According to RPBE on rescaled r2SCAN geometries, N interstitial migration in platinum dialuminide [Fm-3m] (remark: not checked against measurements; a lower, broken-up form of the interstitial isn't counted) has a classical energy barrier to three-dimensional migration (no ZPE) of 0.40 eV and a 3D diffusion barrier with r2SCAN zero-point correction of 0.38 eV.
At the harmonic transition-state theory on r2SCAN+rVV10//rev-vdW-DF2 level, *SiF3 → *SiF2 + *F on TaSi2(10-12) (Si-terminated) (remark: the same calculation in rev-vdW-DF2 missed its lab check on barriers) shows a base-10 logarithm of the forward reaction rate constant in s⁻¹ at 200 °C of 8.1, a base-10 logarithm of the forward reaction rate constant in s⁻¹ at 300 °C of 9.1 and a base-10 logarithm of the forward reaction rate constant in s⁻¹ at 400 °C of 9.8.
At the optB88-vdW//rev-vdW-DF2 level, the reaction AlH3(N(CH3)3)* → AlH3* + N(CH3)3* on Al-terminated θ-CuAl2(001) precovered with 1.1 dmap per nm² (1.83 nm² cell, dmap: 1-dimethylamino-2-propoxide) (remark: the same calculation in rev-vdW-DF2 missed its lab check on clean surfaces' barriers; the surface itself rearranges; no saddle was found on the path) shows a peak energy of the proposed reaction pathway with respect to the adsorbed reactant of 0.58 eV and a highest energy on the proposed pathway, relative to the vapour-phase reactant of -1.05 eV.
At the ωB97X-D3(BJ) level, the product-side complex on the gas-phase ligand-exchange pathway from MoCl5 + Al(CH3)3 to Mo(CH3)Cl4 + Al(CH3)2Cl (in the doublet electronic state) shows a scissile Mo–Cl bond distance of 2.59 Å, a molybdenum-chlorine bond order from Mayer analysis for the bond that the reaction breaks of 0.57, a scissile Al–C bond distance of 3.58 Å, an aluminum-carbon bond order from Mayer analysis for the bond that the reaction breaks of 0.00, a d(Mo–C) for the bond formed by the reaction of 2.12 Å and a Mayer bond index of the Mo-C bond that the reaction creates of 1.11.
At the DD-PBE0 level, H at an interstitial site in amorphous In-Ga-Zn oxide (In:Ga:Zn = 2:1:1 at. ratio) (remark: a learned potential made the glass; not checked against measurements) shows a standard deviation among samples of the +1/-1 charge-state transition level, taking the energetically most favourable site for each charge and only hydridic H at charge -1 of 0.12 eV.
At the TASK on r2SCAN+rVV10 geometries level, a shorted capacitor of tetragonal (P4mm) BaTiO3 (001) between Ru-ended RuAl(001) electrodes (17 cation planes thick, ending in BaO, CsCl-type RuAl strained to fit the film, abrupt single-domain model) (remark: the same calculation in HSE06 missed its lab check; the electrode is strained by up to 5.9%; carriers spilled into the film in r2SCAN+rVV10, so barriers and fields reflect a pinned band edge, not the interface) shows an electron Schottky barrier height with polarization pointing away from the interface of 0.06 eV, an n-type SBH (polarization into the interface) of -0.17 eV, a Schottky barrier for holes Φ_Bp (P away from the contact) of 2.56 eV and a φ_Bp at the interface where P points from the film into the electrode of 2.78 eV.
According to harmonic transition-state theory on optB88-vdW//rev-vdW-DF2, cyclo[C(C(CH2)2)CH(O)CHC(C)CHCH]_ad + O_ad → cyclo[C(C(CH)(CH2))CH(O)CHC(C)CHCH]_ad + OH_ad on the (0001) surface of Ru (remark: the same calculation in rev-vdW-DF2 missed its lab check on barriers) has a log10 of the forward rate coefficient in s⁻¹ per surface site at 200 °C, for unit coverages of the reactants of -7.0, a log10 of the forward rate coefficient in s⁻¹ per surface site at 300 °C, for unit coverages of the reactants of -3.4, a log10 of the forward rate coefficient in s⁻¹ per surface site at 400 °C, for unit coverages of the reactants of -0.9 and a log10 of the reverse rate coefficient in s⁻¹ per surface site at 300 °C, for unit coverages of the reacting species of 4.5.
According to CCSD(T)//ωB97X-D3(BJ), ion-pair production in the gas phase (e + SnF2Cl → SnFCl⁺ + F⁻ + e) (remark: not checked against measurements) has a thermochemical threshold E_th(0 K) of 9.89 eV.
At the r²SCAN level, a Ga atom (bonded to 4 O; 3.98 Å from the defect) at interstitial H (charge +1; as a hydroxyl; nearest metals Ga at 2.5 Å, Ga at 2.5 Å, Zn at 2.6 Å, In at 2.9 Å and In at 3.2 Å) in low-density amorphous InGaZnO4 (4.75 g/cm³) (remark: such values missed their lab check; a learned potential made the glass; the structure isn't a minimum in HSE06) shows a ⁷¹Ga QCC (C_Q) of 7.9 MHz and a quadrupole asymmetry parameter η of 0.21.
According to scalar-relativistic r2SCAN, a single gas-phase pair of neutral H and La atoms (lowest electronic state found, positive when La carries the partial positive charge) has a μ at 0.05 Å separation of 0.41 D, a μ at 0.07 Å separation of 0.42 D, a μ at 0.1 Å separation of 0.76 D, a μ at 0.125 Å separation of 0.83 D, a μ at 0.15 Å separation of 0.77 D and a μ at 0.2 Å separation of 0.80 D.
According to r²SCAN, Pb substituting for In in cubic indium oxide (Wyckoff position 24d, coordinated by 6 O at an average distance of 2.19 Å) has a number of unpaired electrons per defect of charge +1 of 0.0 and a number of unpaired electrons per defect of charge 0 of 1.
At the RPBE//rev-vdW-DF2 level, atomic P adlayer on Al/Ni-terminated NiAl(110) (surface cell area 0.94 nm²) (remark: not checked against measurements) shows an E_form per adsorbate (mean, 14.9 nm⁻², reference states PH3(g), H2(g)) of -0.12 eV and an E_form per adsorbate (mean, 17.0 nm⁻², reference states PH3(g), H2(g)) of -0.07 eV.
According to ωB97M-V//ωB97X-D3(BJ), the gas-phase dissociative electron attachment e⁻ + GaMe2(dmae) → GaMe(dmae) + CH3⁻ (dmae: 2-dimethylaminoethoxo) (remark: not checked against measurements) has a thermochemical threshold E_th(0 K) of 3.27 eV.
At the r2SCAN+rVV10 level, atomic O adsorbed on bare monoclinic HfO2(-111) (adsorbate density 0.76 nm^-2) shows a net QTAIM charge of the adsorbate of -0.64 e, an adsorption-induced change in vacuum level, ΔE_vac of 0.06 eV and an absolute Hirshfeld spin moment of the adsorbate of 0.00 μ_B.
According to r2SCAN ΔSCF, a defect pair of an O interstitial and a substitutional Sb atom in silicon (charge +1, atom: Sb with 4 Si at 2.54 to 2.56 Å and 1 O at 3.26 Å, part of the defect) (remark: such values missed their lab check, which had only other elements; one k-point can split like atoms by about 0.3 eV) has a Sb 3d XPS chemical shift vs. Sb on the Si site (q = +1) of -0.11 eV, a Sb 3d initial-state CLS vs. Sb_Si (q = +1) of -0.11 eV and a Sb 3d XPS shift due to final-state effects (referenced to antimony substituting for silicon in the +1 charge state) of 0.00 eV.
At the transition-state theory on rev-vdW-DF2//r2SCAN+rVV10 level, the reaction Mo(C6H6)2 → C12H11Mo* + H* (by C-H scission) at a full inhibitor layer of (dimethylamino)trimethylsilane (bound by SiMe3(NMe2) → SiC5H14N* + ½ H2; 2.0 per nm²), less one molecule per cell, on clean Mo(110) (1.54 nm² periodic slab, gas held at 10 Pa) (remark: not checked against measurements; a structure isn't fully relaxed; with estimated vibrations) shows a lg(r_net / s⁻¹) per site, competing pathways excluded, T = 150 °C of 4.2, a lg(r_net / s⁻¹) per site, competing pathways excluded, T = 250 °C of 4.2 and a lg(r_net / s⁻¹) per site, competing pathways excluded, T = 350 °C of 4.1.
According to r2SCAN ΔSCF, Pd substituting for Zr in monoclinic zirconia (charge 0, atom: Pd with 6 O at 1.96 to 2.15 Å, part of the defect) (remark: such values missed their lab check, which had only other elements) has a Pd 3d XPS chemical shift vs. Pd on the Zr site (q = -2) of 3.09 eV, a Pd 3d initial-state CLS vs. Pd_Zr (q = -2) of 3.84 eV and a Pd 3d XPS shift due to final-state effects (referenced to palladium substituting for zirconium in the -2 charge state) of -0.75 eV.
At the rev-vdW-DF2 level, CO adsorbed on Ir(111) (remark: this method missed its lab check on binding energies) shows a harmonic Gibbs free energy of adsorption at 10 Pa and 200 °C of -1.01 eV, a harmonic Gibbs free energy of adsorption at 10 Pa and 300 °C of -0.77 eV and a harmonic Gibbs free energy of adsorption at 10 Pa and 400 °C of -0.54 eV.
According to binary-encounter-Bethe (BEB) theory on Hartree-Fock orbitals with an ωB97M-V threshold, gaseous Bi(SiH3)2 (name: bis(silyl)bismuth) (remark: not checked against measurements) has a total electron ionization cross section at 50 eV of 14.4 Å², a total electron ionization cross section at 70 eV of 14.0 Å², a total electron ionization cross section at 100 eV of 12.7 Å², a total electron ionization cross section at 200 eV of 9.12 Å², a total electron ionization cross section at 500 eV of 4.95 Å² and a total electron ionization cross section at 1000 eV of 2.90 Å².
At the HSE06 (partly with r2SCAN force constants) + T-matrix and Boltzmann transport level, a Fe interstitial in aluminum nitride (BTE-RTA, T = 300 K, q = +2, n_def = 1e20 cm⁻³, carrier-phonon scattering not included) (remark: the same calculation in r2SCAN missed its lab check on dopants that give free carriers; the defect's scattering is probably a little low) shows a ν at 50% cumulative κ_L of 3.5 THz and a phonon MFP at 50% thermal conductivity accumulation of 410 nm.
At the r2SCAN+rVV10 level, bis(cyclopentadienyl)dihydridomolybdenum adsorbed on a full inhibitor layer of bis(dimethylamino)dimethylsilane (bound by SiMe2(NMe2)2 → SiC4H12N* + C2H6N*; 1.1 per nm²) on bare TiN(100) (1.78 nm² cell) (remark: its electronic state is in doubt) shows a closest approach of the molecule's H to any surface Ti atom of 3.18 Å, a vertical position of the precursor's Mo atom relative to the topmost non-hydrogen atom of the unperturbed layer, positive above of 2.7 Å and a Bader charge of the adsorbate of -0.02 e.
According to HSE, N-decorated O vacancy near the interface of amorphous Al2O3 on amorphous InGaZn4O7 (in the amorphous Al2O3, 0.2 Å away from interface 1) (remark: one site in one model; a nearby site is lower; a lower state of another sort isn't counted; a lower structure may be missing; not checked against measurements) has an energy required to remove the N atom to a free atom, with the Fermi level at the CBM of amorphous InGaZn4O7 of 5.89 eV.
At the rev-vdW-DF2 level, an antiparallel bilayer of GaS on H-MoTe2 midway between AbA BaaB and AbA CbbC stacking (sites lettered from the bottom, anions in capitals, strained to a common lattice) (remark: not checked against measurements; sensitive to the choice of valence shells) shows an energy relative to AbA BaaB stacking of 19.89 meV per unit cell and an interlayer distance between facing atomic planes of 3.441 Å.
At the PBE0-D3(BJ)//ωB97X-D3(BJ) level, the gas-phase DEA reaction RhF6 + e⁻ → RhF5⁻ + F (remark: not checked against measurements) shows a thermochemical threshold E_th(0 K) of -3.70 eV.
At the scalar-relativistic r2SCAN level, an isolated pair of neutral H and Sr atoms (lowest electronic state found, classical scattering by the repulsive part of the potential, H striking Sr at rest, by laboratory energy) (remark: not checked against measurements) shows a nuclear stopping cross section per target atom at a projectile energy of 101 eV of 2.54 eV Å², a nuclear stopping cross section per target atom at a projectile energy of 303 eV of 3.27 eV Å², a nuclear stopping cross section per target atom at a projectile energy of 1012 eV of 3.55 eV Å² and a nuclear stopping cross section per target atom at a projectile energy of 3035 eV of 3.37 eV Å².
According to ωB97M-V/C-PCM//B3LYP-D4, the aqueous cleavage of the Sn-O bond of Sn(OH)3-OIn(OH)2(H2O) (a cluster model of an oxide of In, Ga, Zn or Sn, such as IGZO or ITO) by oxalic acid (1 M etchant, 3 more waters treated explicitly, bond from the metal to the incoming group forms first) (remark: this method missed its lab check; the metal has fewer neighbors than in many solids, so may react far more easily than its film; the metal may hold too few waters; ωB97M-V's barriers on metals are below measured ones; forms with a further bridge, which can be much lower, were left out) has a largest free energy barrier at 25 °C measured from the reactants or any preceding minimum of 74.9 kJ mol⁻¹ and a log10(k_Eyring/s⁻¹) per bond at 25 °C with 1 mol/L etchant of -0.3.
According to r2SCAN + SOC, intermetallic Cs5Hg19 [I4/m] (after r2SCAN structural relaxation) has a G/A (ballistic) across (001) of 0.103 ×10¹⁵ S/m², a G/A (ballistic) across (100) of 0.172 ×10¹⁵ S/m², a G/A (ballistic) across (110) of 0.170 ×10¹⁵ S/m², a G/A (ballistic) across (101) of 0.146 ×10¹⁵ S/m² and a G/A (ballistic) across (111) of 0.155 ×10¹⁵ S/m².
According to optB88-vdW//rev-vdW-DF2, dissociation of adsorbed cyclo[CH2CH2CH2CHCH] into cyclo[CH2CH2CHCHCH]* and H* on Co(0001) (remark: not checked against measurements) has a reaction energy for separately adsorbed reactants and products of -0.04 eV.
At the rev-vdW-DF2 level, an ordered monolayer of the silanetriol C4H12O3Si (O-H* + R-Si(OH)3 → O-Si(OH)2R* + H2O, R = butyl) on β-Si3N4(0001) with 6.0 OH and 6.0 NH per nm² (4 molecules per nm², 2 per cell) (remark: this kind of calculation missed its lab check; the silanes aren't cross-linked) shows a monolayer thickness (top atom of the uncoated surface to top atom of the molecules, excluding H) of 6.7 Å.
According to optB88-vdW//rev-vdW-DF2, SiH2CH3* ⟶ SiHCH3* + H* at the Si-terminated (011) facet of IrSi (lattice constants b < a < c) (remark: not checked against measurements) has a reaction energy for separately adsorbed reactants and products of -0.23 eV.
At the r2SCAN+rVV10 level, antipolar orthorhombic (Pbca) ZrO2 with Y on 6.25% of the cation sites, compensating vacancies on 1.56% of the O sites and uncompensated vacancies on 1.56% of the O sites (stress-free, one quasi-random Zr30Y2O62 cell) (remark: not checked against measurements) shows a calculated bandgap energy (counting any defect levels) of 1.50 eV.
At the r2SCAN-D4//ωB97X-D3(BJ) level, the gas-phase dissociation SiH3(NMe2) → SiH3 + NMe2 (remark: not checked against measurements) shows a bond dissociation energy (BDE) at 0 K of 3.44 eV.